First-principles data

c-indium sesquioxide, Bi incorporated on the In sublattice (Bi$_{\mathrm{In}}$), charge +1, spin 1/2, on the In site with 6 O at a mean 2.19 Å, about C2 symmetry, nucleus: In with 6 O at 2.12 to 2.26 Å, 3.42 Å from the atom with the most spin, mean of 2 alike by PBEsol on HSE06 geometries (remark: the isotropic part lacks core polarization) → isotropic ¹¹⁵In hyperfine coupling a 6.20 MHz, axial ¹¹⁵In hyperfine coupling b (A∥ = a + 2b) 0.12 MHz
monoclinic hafnium dioxide (space group No. 14), In incorporated on the Hf sublattice adjacent to N incorporated on the O sublattice (In$_{\mathrm{Hf}}$–N$_{\mathrm{O}}$), charge +1, spin 1/2, on the O site with 3 Hf at a mean 2.08 Å, about C1 symmetry, nucleus: In with 6 O at 2.09 to 2.31 Å, part of the defect, 3.1 Å from the atom with the most spin by r2SCAN on HSE06 geometries (remark: the isotropic part lacks core polarization) → isotropic ¹¹⁵In hyperfine coupling a 3.92 MHz, axial ¹¹⁵In hyperfine coupling b (A∥ = a + 2b) 0.47 MHz
zincblende indium(III) phosphide, Sn incorporated on the In sublattice adjacent to a vacant P site (Sn$_{\mathrm{In}}$–Va$_{\mathrm{P}}$), charge +1, spin 1/2, about Cs symmetry, nucleus: In with 4 P at 2.55 to 2.58 Å, 4.22 Å from the atom with the most spin, mean of 2 alike by r2SCAN on HSE06 geometries (remark: this charge is never the stable one; the isotropic part lacks core polarization; in a test radical the isotropic part was over 25% off the all-electron value) → isotropic ¹¹⁵In hyperfine coupling a 83.6 MHz, axial ¹¹⁵In hyperfine coupling b (A∥ = a + 2b) 5.41 MHz
InGaZnO4 (space group P2/m), Li on Zn's site next to W on In's site, Ga and Zn ordered in rows, charge +1, spin 1/2, on the In site with 6 O at a mean 2.19 Å, about C1 symmetry, nucleus: In with 6 O at 2.13 to 2.29 Å, 3.34 Å from the atom with the most spin by HSE06 (remark: sensitive to the k-mesh; the isotropic part lacks core polarization) → isotropic ¹¹⁵In hyperfine coupling a 404 MHz, axial ¹¹⁵In hyperfine coupling b (A∥ = a + 2b) 5.89 MHz